Calculated properties

| formula | space group | case | theory | remark | result |
|---|---|---|---|---|---|
| Hf2Ta2C3 | C2/m | (31-1) surface | DFT (r2SCAN) | on (31−1), with the saddle 0.41 eV below the gas | r2SCAN H₂O(g) dissociative chemisorption barrier 0.00 eV |
| W | Pm-3n | (100) surface | DFT (r2SCAN) | on (100), with the saddle 0.72 eV below the gas | r2SCAN H₂O(g) dissociative chemisorption barrier 0.00 eV |
| tetragonal LaNi₄In₆ (110) | I-42m, no. 121 | - | DFT (r2SCAN) | on the LaNi2In2 side of (110), with the saddle 0.51 eV below the gas | r2SCAN H₂O(g) dissociative chemisorption barrier 0.00 eV |
| hexagonal Nb₂Fe₃Co (10-10) | P6₃/mmc, no. 194 | - | DFT (r2SCAN) | on (10−10), with the saddle 0.51 eV below the gas | r2SCAN H₂O(g) dissociative chemisorption barrier 0.00 eV |
| tetragonal BiCu₂O₄ (110) | I4₁/a, no. 88 | - | the study of a molecule's splitting in DFT (r²SCAN, on a path from the gas that only a learned potential relaxed) | on (110) | r2SCAN H₂O(g) dissociative chemisorption barrier 0.00 eV |
| MgCu2 | Fd-3m | (311) surface | DFT (r2SCAN) | on (311), with the saddle 0.42 eV below the gas | r2SCAN H₂O(g) dissociative chemisorption barrier 0.00 eV |
| tetragonal Y₅AsTe₄ (110) | I4/mmm, no. 139 | - | DFT (r2SCAN) | on (110), with the saddle 0.07 eV below the gas | r2SCAN H₂O(g) dissociative chemisorption barrier 0.00 eV |
| orthorhombic Sr₂Cu₉Al (110) | Cmmm, no. 65 | - | DFT (r2SCAN) | on the SrCu side of (110), with the saddle 0.83 eV below the gas | r2SCAN H₂O(g) dissociative chemisorption barrier 0.00 eV |
| hexagonal TbPt₂In (10-12) | P6₃/mmc, no. 194 | - | DFT (r2SCAN) | on (10−12), with the saddle 0.76 eV below the gas | r2SCAN H₂O(g) dissociative chemisorption barrier 0.00 eV |
| LuCrO3 | Pnma | (121) surface | the study of a molecule's splitting in DFT (r²SCAN, on a path from the gas that only a learned potential relaxed) | on (121) | r2SCAN H₂O(g) dissociative chemisorption barrier 0.00 eV |
| orthorhombic Ti₃Rh₅ (201) | Pbam, no. 55 | - | DFT (r2SCAN) | on (201), with the saddle 0.69 eV below the gas | r2SCAN H₂O(g) dissociative chemisorption barrier 0.00 eV |
| cubic YZr₃N₄ (100) | Pm-3m, no. 221 | - | DFT (r2SCAN) | on the ZrN side of (100), with the saddle 0.61 eV below the gas | r2SCAN H₂O(g) dissociative chemisorption barrier 0.00 eV |
| tetragonal NiPdTe (001) | P4/nmm, no. 129 | - | DFT (r2SCAN) | on (001), next to Pd | r2SCAN H₂O(g) dissociative chemisorption barrier 1.72 eV; dissociation barrier of adsorbed H₂O (r2SCAN) 1.98 eV; energy of the H₂O dissociation transition state with the r2SCAN functional 1.722 eV |
| hexagonal UCoAl (11-21) | P-62m, no. 189 | - | DFT (r2SCAN) | on the UCo side of (11−21) | r2SCAN H₂O(g) dissociative chemisorption barrier 0.00 eV |
| tetragonal HfZr₄TiSi₄ (121) | P4/m, no. 83 | - | DFT (r2SCAN) | on (121), with the saddle 1.21 eV below the gas | r2SCAN H₂O(g) dissociative chemisorption barrier 0.00 eV |
| triclinic Hf₁₁N₁₂ (2-30) | P-1, no. 2 | - | DFT (r2SCAN) | on (2−30), with the saddle 0.85 eV below the gas | r2SCAN H₂O(g) dissociative chemisorption barrier 0.00 eV |
| tetragonal Ti₄TaN₄ (001) | I4/m, no. 87 | - | DFT (r2SCAN) | on (001), with the saddle 0.05 eV below the gas | r2SCAN H₂O(g) dissociative chemisorption barrier 0.00 eV |
| HfTiCN | R3m | (10-14) surface | DFT (r2SCAN) | on the second side of (10−14), with the saddle 0.59 eV below the gas | r2SCAN H₂O(g) dissociative chemisorption barrier 0.00 eV |
| cubic Co₃Be₅ (110) | Im-3m, no. 229 | - | DFT (r2SCAN) | on the CoBe3 side of (110), with the saddle 0.05 eV below the gas | r2SCAN H₂O(g) dissociative chemisorption barrier 0.00 eV |
| trigonal Mg₇Hg₂ (11-20) | P-3m1, no. 164 | - | DFT (r2SCAN) | on (11−20), with the saddle 0.30 eV below the gas | r2SCAN H₂O(g) dissociative chemisorption barrier 0.00 eV |
| tetragonal HfTiSb (112) | I4/mmm, no. 139 | - | DFT (r2SCAN) | on (112), with the saddle 0.53 eV below the gas | r2SCAN H₂O(g) dissociative chemisorption barrier 0.00 eV |
| orthorhombic Hf₃AlN (130) | Cmcm, no. 63 | - | the study of a molecule's splitting in DFT (r²SCAN, on a path from the gas that only a learned potential relaxed) | on (130) | r2SCAN H₂O(g) dissociative chemisorption barrier 0.00 eV |
| tetragonal ZrTa₂N (001) | P4/nmm, no. 129 | - | DFT (r2SCAN) | on (001), with the saddle 0.50 eV below the gas | r2SCAN H₂O(g) dissociative chemisorption barrier 0.00 eV |
| orthorhombic ScCoSi₃ (131) | Cmmm, no. 65 | - | DFT (r2SCAN) | on (131), with the saddle 0.39 eV below the gas | r2SCAN H₂O(g) dissociative chemisorption barrier 0.00 eV |